Relaxed structures from a DFT study of interstitial Fe in InAl3P4 (P-43m)

They can include metastable forms and reference structures, such as a clean host or a free molecule. Learned potentials proposed many of the starting structures, and made any amorphous part.

A periodic cell (Al18FeIn6P24, charge +2, atomic moments summing to 3.5 μB), relaxed in r2SCAN:
49
Lattice="-5.5794 -5.5794 5.5794 -5.5794 5.5794 5.5794 -5.5794 0 -11.1589" pbc="T T T"
P -7.042 1.442 -7.036
Al -8.378 -2.696 -5.571
In -5.585 0.011 -5.564
Al -8.388 2.716 -5.574
P -9.718 -4.138 -4.137
P -7.032 -1.439 -4.108
P -9.723 1.445 -4.101
Al -11.218 -2.756 -2.771
Al -5.59 -2.773 -2.768
Al -8.356 0.017 -2.784
Al -2.827 0.014 -2.784
Al -11.136 2.818 -2.792
P -9.679 -1.484 -1.488
P -7.046 1.488 -1.456
P -7.038 -4.108 -1.439
P -15.284 -1.422 -1.425
P -4.143 -1.433 -1.443
P -12.637 1.443 -1.43
P -9.717 4.12 -1.424
Al -8.36 -2.781 0.02
Fe -13.965 0.013 0.025
In -11 0.005 -0.002
In -5.594 0.023 0.006
In -0.192 -0.011 0.011
Al -8.357 2.807 0.02
P -9.717 -4.104 1.448
P -12.643 -1.42 1.437
P -1.514 -1.485 1.508
P -7.044 -1.43 1.462
P -9.691 1.489 1.486
P -4.146 1.483 1.474
P -7.051 4.16 1.472
Al -11.127 -2.797 2.821
Al -5.601 -2.775 2.788
Al -8.362 0.015 2.803
Al -2.835 0.017 2.804
Al -5.638 2.786 2.775
Al -13.969 0.015 2.882
P -7.08 -4.091 4.116
P -9.715 -1.424 4.124
P -4.154 -1.445 4.128
P -7.048 1.476 4.149
Al -8.412 -2.773 5.582
In -11.171 0.004 5.587
In -5.597 0.014 5.578
Al -8.409 2.794 5.579
P -7.049 -1.451 7.017
P -9.732 1.47 7.039
Al -8.382 0.015 8.3

A periodic cell (Al18FeIn6P24, charge +4), relaxed in r2SCAN:
49
Lattice="-5.5794 -5.5794 5.5794 -5.5794 5.5794 5.5794 -5.5794 0 -11.1589" pbc="T T T"
P -7.05 -1.45 -9.683
P -7.117 1.403 -7.021
Al -8.383 -2.801 -5.741
In -5.487 0.09 -5.692
Al -8.422 2.774 -5.597
P -9.744 1.447 -4.16
P -9.659 -4.078 -4.063
P -7.093 -1.534 -4.087
Al -11.349 -2.806 -2.806
Fe -8.369 -2.799 -2.796
Al -2.78 -0.016 -2.771
Al -8.385 0.125 -2.803
Al -11.173 2.775 -2.832
Al -5.6 2.777 -2.776
P -7.105 -4.09 -1.528
P -9.678 -1.545 -1.522
P -12.612 1.414 -1.525
P -4.102 -1.453 -1.434
P -7.028 1.449 -1.444
P -9.737 4.053 -1.444
In -5.582 -0.017 -0.003
Al -8.345 2.78 -0.007
Al -8.387 -2.802 0.136
In -11.267 0.09 0.083
P -12.61 -1.523 1.412
P -9.649 1.412 1.421
P -4.151 1.452 1.437
P -9.737 -4.165 1.505
P -7.027 -1.453 1.46
P -7.066 4.13 1.45
Al -5.598 -2.8 2.777
Al -13.962 -0.163 2.776
Al -8.342 -0.012 2.801
Al -2.847 -0.013 2.752
Al -11.004 2.776 2.781
Al -5.594 2.774 2.776
P -7.055 -4.092 4.117
P -9.715 -1.457 4.075
P -4.162 -1.456 4.091
P -7.037 1.454 4.114
In -5.713 5.465 5.448
Al -8.418 -2.802 5.57
In -5.605 -0.016 5.551
Al -8.347 2.775 5.566
In -11.041 -0.116 5.684
P -7.082 -1.448 6.987
P -9.714 1.489 7.022
Al -8.404 -0.014 8.323
P -9.694 -1.453 9.682

A periodic cell (Al18FeIn6P24, charge +4, atomic moments summing to 2.1 μB), relaxed in r2SCAN with forces of up to 0.16 eV/Å left:
49
Lattice="-5.5794 -5.5794 5.5794 -5.5794 5.5794 5.5794 -5.5794 0 -11.1589" pbc="T T T"
P -7.042 -1.455 -9.677
P -7.105 1.41 -7.009
Al -8.396 -2.799 -5.741
In -5.497 0.05 -5.683
Al -8.425 2.769 -5.582
P -9.711 -4.091 -4.107
P -7.041 -1.532 -4.131
P -9.739 1.426 -4.145
Al -11.353 -2.807 -2.813
Fe -8.387 -2.782 -2.795
Al -2.78 -0.008 -2.791
Al -8.383 0.07 -2.801
Al -11.164 2.77 -2.822
Al -5.606 2.772 -2.783
P -7.059 -4.091 -1.493
P -9.738 -1.526 -1.463
P -12.61 1.421 -1.506
P -7.03 1.428 -1.457
P -9.717 4.063 -1.455
P -4.094 -1.443 -1.442
In -5.573 -0.012 -0.002
Al -8.343 2.767 -0.016
Al -8.369 -2.799 0.132
In -11.261 0.049 0.072
P -12.629 -1.511 1.431
P -9.664 1.411 1.414
P -4.145 1.457 1.439
P -7.062 4.131 1.433
P -9.741 -4.159 1.482
P -7.019 -1.442 1.46
Al -5.595 -2.799 2.777
Al -13.962 -0.13 2.778
Al -8.351 -0.009 2.795
Al -2.835 -0.005 2.757
Al -10.993 2.777 2.786
Al -5.597 2.775 2.772
P -7.063 -4.092 4.104
P -9.719 -1.462 4.072
P -4.163 -1.445 4.089
P -7.043 1.456 4.113
In -5.721 5.476 5.447
In -5.611 -0.013 5.549
Al -8.413 -2.8 5.565
Al -8.349 2.782 5.569
In -11.032 -0.099 5.678
P -7.089 -1.442 6.993
P -9.7 1.492 7.033
Al -8.403 -0.01 8.342
P -9.701 -1.458 9.693

A periodic cell (Al18FeIn6P24, charge +4, atomic moments summing to 3.6 μB), relaxed in r2SCAN:
49
Lattice="-5.5794 -5.5794 5.5794 -5.5794 5.5794 5.5794 -5.5794 0 -11.1589" pbc="T T T"
P -7.09 1.421 -7.037
Al -8.393 -2.807 -5.715
In -5.521 0.051 -5.668
Al -8.401 2.778 -5.603
P -9.734 1.465 -4.153
P -9.717 -4.138 -4.131
P -7.043 -1.471 -4.139
Al -11.308 -2.806 -2.814
Fe -8.381 -2.8 -2.802
Al -2.791 -0.018 -2.794
Al -8.383 0.09 -2.803
Al -11.183 2.776 -2.819
Al -5.585 2.777 -2.789
P -7.05 -4.139 -1.471
P -9.72 -1.473 -1.466
P -12.617 1.426 -1.499
P -7.033 1.465 -1.452
P -9.73 4.068 -1.452
P -4.112 -1.447 -1.444
In -5.581 -0.022 -0.004
Al -8.363 2.778 0.001
Al -8.371 -2.807 0.112
In -11.24 0.052 0.057
P -12.613 -1.506 1.425
P -9.677 1.423 1.435
P -4.145 1.457 1.442
P -9.73 -4.155 1.473
P -1.475 -1.458 1.462
P -7.028 -1.446 1.458
P -7.058 4.123 1.45
Al -5.596 -2.807 2.777
Al -13.963 -0.148 2.776
Al -8.361 -0.018 2.797
Al -2.828 -0.019 2.759
Al -11.039 2.774 2.788
Al -5.595 2.772 2.777
P -7.062 -4.105 4.107
P -9.711 -1.462 4.091
P -4.159 -1.451 4.096
P -7.046 1.459 4.114
P -4.126 4.119 4.104
In -5.696 5.478 5.466
Al -8.4 -2.805 5.568
In -5.603 -0.021 5.552
Al -8.368 2.774 5.571
In -11.066 -0.101 5.663
P -7.072 -1.443 6.997
P -9.709 1.475 7.031
Al -8.396 -0.018 8.347

A periodic cell (Al18FeIn6P24, atomic moments summing to 2 μB), relaxed in r2SCAN:
49
Lattice="-5.5794 -5.5794 5.5794 -5.5794 5.5794 5.5794 -5.5794 0 -11.1589" pbc="T T T"
P -9.675 -1.485 -7.036
P -7.045 1.44 -7.031
In -5.504 -0.002 -5.659
Al -8.333 -2.832 -5.575
In -11.134 -0.028 -5.597
Al -8.362 2.771 -5.577
P -9.823 -4.15 -4.159
P -7.005 -1.352 -4.153
P -9.718 1.461 -4.136
Fe -8.103 -3.078 -3.08
Al -11.216 -2.807 -2.816
Al -2.792 -0.012 -2.797
Al -8.345 0.055 -2.812
Al -11.157 2.795 -2.806
Al -5.584 2.774 -2.796
P -9.639 -1.521 -1.519
P -4.121 -1.487 -1.484
P -12.588 1.44 -1.469
P -9.652 4.114 -1.507
P -7.024 1.461 -1.438
P -7.007 -4.146 -1.344
In -11.125 -0.028 -0.03
In -5.564 -0.033 -0.026
Al -8.357 2.795 -0.001
Al -8.343 -2.805 0.06
P -12.589 -1.473 1.427
P -9.688 1.44 1.436
P -4.123 1.431 1.438
P -9.713 -4.137 1.462
P -7.015 -1.444 1.473
P -7.025 4.115 1.46
Al -13.895 0.016 2.735
Al -5.571 -2.803 2.793
Al -8.351 0.008 2.787
Al -2.789 -0.012 2.782
Al -11.17 2.749 2.753
Al -5.573 2.762 2.776
P -7.032 -4.143 4.113
P -9.671 -1.487 4.094
P -7.021 1.444 4.13
P -4.09 4.089 4.089
In -5.588 5.498 5.508
Al -8.356 -2.815 5.575
In -11.095 -0.073 5.585
Al -8.372 2.776 5.57
P -7.048 -1.443 7.014
P -9.702 1.447 7.032
P -7.043 4.114 7.023
Al -8.36 0.009 8.357

A periodic cell (Al18FeIn6P24, charge -2), relaxed in r2SCAN with forces of up to 0.10 eV/Å left:
49
Lattice="-5.5794 -5.5794 5.5794 -5.5794 5.5794 5.5794 -5.5794 0 -11.1589" pbc="T T T"
Al -8.363 0.002 -8.346
P -7.022 1.48 -7.05
P -9.698 -1.461 -7.02
In -11.15 0.001 -5.57
In -5.562 0.011 -5.607
Al -8.357 2.781 -5.566
Al -8.372 -2.788 -5.507
P -9.742 -4.149 -4.164
P -7.015 -1.418 -4.152
P -12.602 -1.458 -4.113
P -9.699 1.454 -4.114
Al -11.088 -2.788 -2.799
Fe -8.34 -2.835 -2.79
Al -5.664 -2.792 -2.783
Al -8.369 -0.054 -2.792
Al -13.928 0.011 -2.778
Al -2.816 0.011 -2.804
Al -11.153 2.784 -2.775
Al -5.593 2.783 -2.803
P -4.145 -1.458 -1.473
P -7.046 1.455 -1.465
P -9.684 4.137 -1.482
P -7.001 -4.159 -1.402
P -9.727 -1.426 -1.442
P -12.624 1.477 -1.433
Al -8.365 -2.785 -0.071
In -11.174 0.011 0.028
In -5.591 0.003 -0.013
Al -8.388 2.786 -0.014
P -9.697 -4.098 1.434
P -7.046 -1.457 1.439
P -12.637 -1.445 1.476
P -4.116 1.45 1.454
P -9.721 1.485 1.473
P -7.056 4.101 1.475
Al -5.582 -2.777 2.788
Al -8.381 0.004 2.769
Al -13.944 0.073 2.789
Al -5.582 2.772 2.791
P -7.038 -4.128 4.109
P -9.685 -1.479 4.11
P -7.048 1.45 4.127
P -4.107 4.103 4.106
Al -8.349 -2.793 5.583
In -11.147 -0.048 5.594
Al -8.396 2.79 5.573
In -5.592 5.537 5.566
P -9.704 1.453 7.047
P -7.058 4.101 7.047

A periodic cell (Al18FeIn6P24, charge -1, atomic moments summing to 1.5 μB), relaxed in r2SCAN with forces of up to 0.11 eV/Å left:
49
Lattice="-5.5794 -5.5794 5.5794 -5.5794 5.5794 5.5794 -5.5794 0 -11.1589" pbc="T T T"
Al -8.368 -0.02 -8.368
P -9.669 -1.495 -7.024
P -7.048 1.436 -7.034
In -5.5 -0.014 -5.665
In -11.127 -0.024 -5.595
Al -8.364 2.763 -5.576
Al -8.306 -2.823 -5.536
P -7.001 -1.34 -4.171
P -9.793 -4.15 -4.115
P -9.716 1.454 -4.124
Fe -8.104 -3.04 -3.065
Al -11.203 -2.806 -2.815
Al -8.344 0.008 -2.812
Al -2.795 -0.015 -2.799
Al -11.159 2.793 -2.797
Al -5.586 2.766 -2.799
P -9.652 -1.533 -1.509
P -4.132 -1.496 -1.494
P -12.594 1.437 -1.466
P -9.644 4.111 -1.518
P -7.051 -4.162 -1.361
P -7.032 1.453 -1.442
Al -8.342 -2.801 0.044
In -11.123 -0.037 -0.03
In -5.564 -0.029 -0.033
Al -8.366 2.792 -0.005
P -12.581 -1.49 1.417
P -9.695 1.444 1.443
P -4.117 1.432 1.439
P -9.707 -4.138 1.461
P -7.012 -1.44 1.469
P -7.026 4.115 1.454
Al -13.874 0.014 2.717
Al -11.222 2.755 2.739
Al -5.567 -2.797 2.794
Al -8.357 0.007 2.78
Al -5.572 2.767 2.773
P -7.03 -4.143 4.109
P -9.679 -1.483 4.097
P -7.022 1.445 4.126
P -4.094 4.094 4.093
In -5.563 5.534 5.539
Al -8.355 -2.812 5.569
In -11.117 -0.044 5.57
Al -8.371 2.782 5.567
P -7.044 -1.444 7.009
P -9.695 1.452 7.033
P -7.037 4.118 7.021
Al -8.355 0.007 8.356

A periodic cell (Al18FeIn6P24, charge -1, atomic moments summing to 2.3 μB), relaxed in r2SCAN with forces of up to 0.11 eV/Å left:
49
Lattice="-5.5794 -5.5794 5.5794 -5.5794 5.5794 5.5794 -5.5794 0 -11.1589" pbc="T T T"
P -9.676 -1.488 -7.03
P -7.045 1.439 -7.035
In -5.496 0.016 -5.665
Al -8.326 -2.835 -5.559
In -11.136 -0.031 -5.598
Al -8.353 2.767 -5.574
P -9.823 -4.162 -4.156
P -7.004 -1.335 -4.157
P -9.723 1.47 -4.136
Fe -8.094 -3.073 -3.076
Al -11.204 -2.814 -2.813
Al -2.789 -0.019 -2.789
Al -8.343 0.074 -2.817
Al -11.162 2.789 -2.798
Al -5.588 2.77 -2.804
P -9.628 -1.521 -1.529
P -4.13 -1.488 -1.485
P -12.602 1.441 -1.467
P -9.651 4.108 -1.509
P -7.026 1.469 -1.435
P -7.007 -4.16 -1.342
Al -8.343 -2.811 0.048
In -11.117 -0.007 -0.042
In -5.564 -0.035 -0.025
Al -8.365 2.788 0.002
P -12.581 -1.466 1.419
P -9.691 1.438 1.445
P -4.123 1.432 1.436
P -9.707 -4.134 1.462
P -7.018 -1.443 1.471
P -7.029 4.114 1.464
Al -13.893 0.02 2.732
Al -11.182 2.743 2.743
Al -5.573 -2.792 2.794
Al -8.346 0.001 2.794
Al -2.798 -0.019 2.78
Al -5.573 2.772 2.775
P -7.031 -4.146 4.115
P -9.667 -1.492 4.094
P -7.021 1.446 4.131
P -4.09 4.086 4.088
In -5.594 5.483 5.504
Al -8.353 -2.805 5.577
In -11.087 -0.089 5.594
Al -8.377 2.787 5.569
P -7.043 -1.442 7.017
P -9.704 1.446 7.033
P -7.051 4.113 7.026
Al -8.367 0 8.351

A periodic cell (Al18FeIn6P24, charge +1, atomic moments summing to 2.8 μB), relaxed in r2SCAN:
49
Lattice="-5.5794 -5.5794 5.5794 -5.5794 5.5794 5.5794 -5.5794 0 -11.1589" pbc="T T T"
P -7.041 1.428 -7.037
In -5.474 0.028 -5.659
Al -8.374 -2.792 -5.64
Al -8.373 2.765 -5.593
P -7.014 -1.381 -4.217
P -9.721 -4.131 -4.128
P -9.728 1.452 -4.149
Al -11.217 -2.806 -2.812
Fe -8.112 -2.835 -2.839
Al -2.766 -0.02 -2.803
Al -8.364 0.053 -2.827
Al -11.176 2.772 -2.813
Al -5.578 2.772 -2.797
P -9.684 -1.49 -1.489
P -4.108 -1.474 -1.477
P -12.61 1.434 -1.468
P -7.018 1.439 -1.461
P -9.69 4.07 -1.488
Al -8.349 -2.815 0.038
In -11.167 -0.007 -0.004
In -5.557 -0.022 -0.021
Al -8.345 2.772 -0.013
P -12.6 -1.49 1.426
P -7.016 -1.459 1.438
P -9.688 1.432 1.429
P -4.117 1.437 1.436
P -7.019 4.108 1.44
P -9.691 -4.138 1.464
Al -5.581 -2.809 2.77
Al -13.932 -0.073 2.774
Al -8.35 -0.011 2.772
Al -2.791 -0.013 2.772
Al -11.119 2.766 2.771
Al -5.574 2.76 2.773
P -7.02 -4.142 4.113
P -9.668 -1.493 4.086
P -4.134 -1.466 4.092
P -7.028 1.439 4.111
P -4.108 4.096 4.1
P -12.581 1.347 4.184
In -5.586 5.523 5.53
Al -8.356 -2.819 5.567
In -11.041 -0.084 5.62
In -5.579 -0.022 5.556
Al -8.355 2.774 5.56
P -7.045 -1.456 7.011
P -9.677 1.456 7.035
P -7.034 4.118 7.023
Al -8.364 -0.013 8.36

A periodic cell (Al18FeIn6P24, charge +3, atomic moments summing to 4.1 μB), relaxed in r2SCAN:
49
Lattice="-5.5794 -5.5794 5.5794 -5.5794 5.5794 5.5794 -5.5794 0 -11.1589" pbc="T T T"
P -7.045 -1.451 -9.688
P -7.076 1.435 -7.02
Al -8.383 -2.789 -5.703
In -5.508 0.069 -5.652
Al -8.398 2.79 -5.586
P -9.708 -4.133 -4.123
P -7.029 -1.462 -4.127
P -9.728 1.461 -4.144
Al -11.295 -2.789 -2.803
Fe -8.366 -2.788 -2.792
Al -2.773 -0.002 -2.777
Al -8.372 0.118 -2.79
Al -11.166 2.792 -2.813
Al -5.578 2.792 -2.769
P -7.035 -4.133 -1.455
P -9.711 -1.466 -1.454
P -12.605 1.44 -1.49
P -4.099 -1.435 -1.43
P -7.015 1.461 -1.436
P -9.718 4.08 -1.437
In -5.568 0.001 0.012
Al -8.341 2.791 0.008
Al -8.36 -2.788 0.124
In -11.23 0.068 0.066
P -12.603 -1.495 1.436
P -9.668 1.436 1.44
P -9.718 -4.142 1.489
P -7.016 -1.436 1.475
P -4.133 1.46 1.453
P -7.043 4.131 1.463
Al -5.584 -2.798 2.789
Al -13.952 -0.124 2.789
Al -8.349 0.004 2.81
Al -2.814 0.002 2.768
Al -11.027 2.791 2.803
Al -5.582 2.779 2.789
P -7.045 -4.1 4.124
P -9.695 -1.454 4.105
P -4.147 -1.44 4.102
P -7.03 1.46 4.127
In -5.674 5.498 5.489
Al -8.389 -2.797 5.584
In -5.592 0 5.563
Al -8.354 2.781 5.577
In -11.063 -0.082 5.665
P -7.061 -1.432 7.009
P -9.699 1.478 7.038
Al -8.389 -0.002 8.357
P -9.697 -1.453 9.695

A periodic cell (Al18FeIn6P24, charge +2, atomic moments summing to 3.5 μB), relaxed in r2SCAN with forces of up to 0.22 eV/Å left:
49
Lattice="-5.5794 -5.5794 5.5794 -5.5794 5.5794 5.5794 -5.5794 0 -11.1589" pbc="T T T"
Al -8.38 -0.002 -8.348
P -9.703 -1.45 -7.007
P -7.062 1.47 -7.024
Al -8.376 -2.801 -5.568
In -5.673 -0.072 -5.637
In -11.164 -0.005 -5.56
Al -8.399 2.785 -5.565
In -11.108 5.496 -5.499
P -9.727 -4.111 -4.116
P -7.067 -1.458 -4.099
P -12.615 -1.447 -4.101
P -9.724 1.455 -4.117
Al -11.177 -2.796 -2.775
Al -5.607 -2.793 -2.797
Al -2.814 -0.098 -2.794
Al -13.952 0 -2.773
Al -8.41 -0.003 -2.79
Al -11.179 2.775 -2.783
Al -5.682 2.785 -2.789
P -7.057 -4.132 -1.472
P -9.72 4.12 -1.458
P -9.733 -1.452 -1.45
P -4.155 -1.488 -1.436
P -7.093 1.45 -1.442
P -12.632 1.456 -1.446
Al -8.405 -2.806 -0.062
In -5.549 0.065 -0.065
In -11.191 -0.005 -0.002
Al -8.417 2.785 0.006
P -9.764 -4.151 1.446
P -7.045 4.085 1.45
P -1.49 -1.46 1.477
P -12.649 -1.445 1.453
P -7.036 -1.431 1.455
P -4.149 1.44 1.482
P -9.743 1.453 1.454
Fe -8.371 -2.806 2.785
Al -5.505 -2.784 2.8
Al -13.984 -0.005 2.787
Al -8.388 0.096 2.819
Al -5.594 2.785 2.812
P -7.048 -4.155 4.144
P -4.133 4.121 4.114
P -9.742 -1.443 4.152
P -7.03 1.464 4.159
In -11.244 0.047 5.628
Al -8.375 2.785 5.596
Al -8.392 -2.77 5.673
P -9.705 1.436 7.031

A periodic cell (Al18FeIn6P24, charge +1, atomic moments summing to 2.8 μB), relaxed in r2SCAN:
49
Lattice="-5.5794 -5.5794 5.5794 -5.5794 5.5794 5.5794 -5.5794 0 -11.1589" pbc="T T T"
P -7.064 1.482 -7.05
Al -8.443 -2.804 -5.591
In -5.56 0.134 -5.601
Al -8.399 2.793 -5.578
P -6.998 -1.464 -4.152
P -9.721 -4.131 -4.111
P -9.717 1.446 -4.125
Al -11.177 -2.781 -2.803
Al -8.383 0.01 -2.786
Al -2.788 -0.002 -2.78
Al -11.163 2.797 -2.813
Al -5.583 2.793 -2.764
Al -5.565 -2.805 -2.709
P -9.688 -1.479 -1.475
P -7.041 1.445 -1.452
P -9.707 4.14 -1.465
P -7.044 -4.132 -1.431
P -4.118 -1.443 -1.436
P -12.628 1.452 -1.427
Al -8.359 -2.781 0.015
In -11.162 -0.113 0.006
In -5.577 0.007 0.012
In -0.015 -0.002 0
Fe -11.155 2.796 0.025
Al -8.35 2.801 -0.006
P -9.688 -4.097 1.483
P -12.64 -1.482 1.479
P -7.027 -1.451 1.456
P -1.466 -1.45 1.463
P -9.725 1.451 1.468
P -4.13 1.465 1.457
P -7.042 4.129 1.459
Al -5.59 -2.794 2.8
Al -13.934 0.02 2.78
Al -8.339 -0.012 2.803
Al -2.803 0.004 2.786
Al -5.581 2.797 2.788
P -7.044 -4.124 4.132
P -9.704 -1.443 4.124
P -4.139 -1.444 4.119
P -7.041 1.472 4.125
Al -8.376 -2.788 5.578
In -11.15 -0.005 5.594
In -5.598 0.005 5.568
Al -8.373 2.789 5.59
P -7.039 -1.447 7.025
P -9.707 1.463 7.045
Al -8.384 -0.015 8.347
P -9.709 -1.444 9.709

A periodic cell (Al18FeIn6P24, charge -1, atomic moments summing to 1.6 μB), relaxed in r2SCAN with forces of up to 0.13 eV/Å left:
49
Lattice="-5.5794 -5.5794 5.5794 -5.5794 5.5794 5.5794 -5.5794 0 -11.1589" pbc="T T T"
Al -8.366 0.01 -8.357
P -7.022 1.467 -7.041
P -9.687 4.108 -7.049
Al -8.379 -2.794 -5.591
In -11.162 0.006 -5.57
In -5.563 -0.003 -5.601
Al -8.356 2.789 -5.57
P -9.737 -4.131 -4.192
P -7.043 -1.438 -4.151
P -12.608 -1.455 -4.115
P -9.702 1.459 -4.124
Fe -8.336 -2.853 -2.79
Al -11.121 -2.796 -2.801
Al -5.639 -2.795 -2.778
Al -13.94 0.008 -2.789
Al -8.366 -0.012 -2.791
Al -2.805 0.008 -2.793
Al -11.149 2.792 -2.789
Al -5.598 2.79 -2.792
P -4.14 -1.456 -1.472
P -12.607 1.459 -1.459
P -7.04 1.458 -1.451
P -9.686 4.138 -1.482
P -7.004 -4.145 -1.371
P -9.702 -1.449 -1.449
Al -8.36 -2.793 0.01
In -11.173 -0.002 0.018
In -5.576 0.004 -0.009
Al -8.389 2.791 -0.009
P -9.716 -4.117 1.457
P -1.483 -1.476 1.47
P -12.635 -1.441 1.478
P -7.035 -1.439 1.455
P -9.726 1.473 1.466
P -4.118 1.459 1.454
P -7.054 4.108 1.468
Al -5.584 -2.781 2.789
Al -8.379 0.015 2.777
Al -13.948 0.068 2.79
Al -5.582 2.78 2.791
P -7.031 -4.129 4.117
P -9.678 -1.48 4.104
P -4.131 -1.443 4.124
P -7.045 1.459 4.128
Al -8.348 -2.794 5.582
In -11.129 -0.065 5.593
Al -8.396 2.791 5.573
In -5.6 5.523 5.569
P -9.711 1.455 7.041

A periodic cell (Al18FeIn6P24, charge -1, atomic moments summing to 1.5 μB), relaxed in r2SCAN with forces of up to 0.20 eV/Å left:
49
Lattice="-5.5794 -5.5794 5.5794 -5.5794 5.5794 5.5794 -5.5794 0 -11.1589" pbc="T T T"
P -7.03 -1.467 -9.634
P -7.059 1.468 -7.037
P -9.726 -1.353 -6.93
Al -8.415 -2.775 -5.587
In -5.617 0.02 -5.568
Al -8.392 2.799 -5.578
P -9.743 -4.115 -4.117
P -7.058 -1.448 -4.115
P -9.712 1.455 -4.124
Al -11.186 -2.771 -2.782
Al -5.593 -2.757 -2.772
Al -8.383 0.013 -2.785
Al -2.811 0.044 -2.763
Al -11.128 2.804 -2.765
Al -5.605 2.805 -2.779
P -7.073 -4.087 -1.455
P -12.609 1.504 -1.451
P -9.722 -1.438 -1.448
P -4.14 -1.416 -1.435
P -7.061 1.475 -1.438
P -9.704 4.16 -1.421
Al -8.387 -2.754 0.023
In -11.193 0.009 0.009
In -5.608 0.012 0.025
In -0.046 0.01 0.006
Al -8.397 2.803 0.026
P -9.729 -4.1 1.461
P -12.648 -1.442 1.472
P -7.046 -1.437 1.493
P -9.734 1.472 1.473
P -4.153 1.484 1.451
P -7.08 4.126 1.5
Al -5.514 -2.759 2.784
Fe -3.005 -2.744 2.802
Al -13.981 0.03 2.795
Al -8.387 0.031 2.81
Al -2.858 0.009 2.799
Al -5.592 2.802 2.819
P -7.037 -4.075 4.121
P -9.728 -1.437 4.127
P -4.149 4.143 4.148
P -7.085 1.504 4.152
Al -8.388 -2.759 5.593
In -11.256 -0.04 5.558
In -5.677 0.037 5.638
Al -8.444 2.815 5.638
P -9.765 1.388 6.952
P -7.097 -1.43 7.09
Al -8.441 0.071 8.391

A periodic cell (Al18FeIn6P24, atomic moments summing to 2.1 μB), relaxed in r2SCAN:
49
Lattice="-5.5794 -5.5794 5.5794 -5.5794 5.5794 5.5794 -5.5794 0 -11.1589" pbc="T T T"
P -7.065 1.462 -7.036
Al -8.394 -2.794 -5.57
In -5.642 -0.04 -5.601
Al -8.388 2.784 -5.568
In -11.141 5.538 -5.545
P -9.718 -4.12 -4.105
P -7.068 -1.47 -4.101
P -9.724 1.452 -4.116
Al -11.179 -2.789 -2.78
Al -5.598 -2.798 -2.782
Al -8.394 0 -2.778
Al -2.812 -0.02 -2.781
Al -11.18 2.779 -2.781
Al -5.611 2.79 -2.787
P -7.06 1.459 -1.451
P -9.718 4.116 -1.453
P -7.055 -4.122 -1.449
P -9.727 -1.453 -1.446
P -4.144 -1.47 -1.45
P -12.64 1.456 -1.446
Al -8.397 -2.795 -0.003
In -11.184 -0.003 0.005
In -5.575 0.018 -0.024
Al -8.394 2.783 0.011
P -9.745 -4.151 1.433
P -7.032 -1.442 1.448
P -12.638 -1.454 1.462
P -1.483 -1.463 1.472
P -9.731 1.449 1.458
P -4.151 1.456 1.468
P -7.062 4.109 1.469
Fe -8.381 -2.803 2.788
Al -5.591 -2.792 2.805
Al -13.965 0 2.802
Al -8.391 0.011 2.799
Al -2.817 0 2.796
Al -5.606 2.782 2.802
P -4.142 -1.455 4.136
P -7.054 1.453 4.139
P -4.132 4.108 4.119
P -7.042 -4.153 4.164
P -9.744 -1.443 4.151
Al -8.385 -2.794 5.605
In -11.21 0.02 5.622
In -5.601 -0.003 5.585
Al -8.39 2.786 5.589
P -7.051 -1.454 7.044
P -9.721 1.457 7.05
Al -8.387 -0.001 8.376

A periodic cell (Al18FeIn6P24, charge +1, atomic moments summing to 2.8 μB), relaxed in r2SCAN:
49
Lattice="-5.5794 -5.5794 5.5794 -5.5794 5.5794 5.5794 -5.5794 0 -11.1589" pbc="T T T"
P -7.062 1.459 -7.031
Al -8.385 -2.79 -5.568
In -5.637 -0.057 -5.64
Al -8.392 2.778 -5.566
In -11.109 5.531 -5.536
P -9.719 -4.112 -4.108
P -12.621 -1.437 -4.101
P -7.058 -1.449 -4.108
P -4.202 1.417 -4.121
P -9.728 1.451 -4.117
Al -11.181 -2.791 -2.777
Al -5.615 -2.797 -2.784
Al -2.814 -0.057 -2.78
Al -8.404 -0.003 -2.783
Al -11.184 2.777 -2.788
Al -5.676 2.771 -2.803
P -9.712 4.105 -1.464
P -7.066 -4.127 -1.442
P -9.729 -1.459 -1.444
P -4.143 -1.492 -1.449
P -7.083 1.449 -1.435
P -12.638 1.458 -1.443
In -5.542 0.034 -0.059
Al -8.389 -2.777 -0.004
In -11.186 -0.004 -0.003
Al -8.407 2.785 0.018
P -7.013 -1.405 1.426
P -1.479 -1.453 1.462
P -12.653 -1.439 1.452
P -4.161 1.444 1.483
P -9.746 1.456 1.458
P -7.052 4.108 1.459
Fe -8.375 -2.808 2.786
Al -5.577 -2.776 2.791
Al -13.977 0.004 2.799
Al -2.809 -0.005 2.8
Al -8.373 0.061 2.782
Al -5.608 2.786 2.812
P -9.722 -1.458 4.138
P -4.138 -1.46 4.135
P -4.13 4.108 4.119
P -7.054 -4.159 4.185
P -7.045 1.456 4.152
In -11.211 0.023 5.615
In -5.587 -0.009 5.586
Al -8.385 2.781 5.6
Al -8.373 -2.802 5.669
P -9.723 1.447 7.049
Al -8.385 0.004 8.386
